{"formula": "splitting of surface-bound TiI4 into surface-bound TiI3 and one iodine adatom on the Si termination of C54-TiSi2(111) precovered with N(CH3)2 at an areal density of 3.7 nm⁻²", "case": "slab cell with a surface area of 1.36 nm²", "xc": "rev-vdW-DF2", "remark": "this method missed its lab check on clean surfaces' barriers; the surface itself rearranges; the layer rearranges into a higher form than its reference, and a lower one may exist", "ETS − EIS, with the adsorbed reactant as initial state [eV]": 1.31, "transition-state energy referenced to the vapour-phase reactant [eV]": 0.52}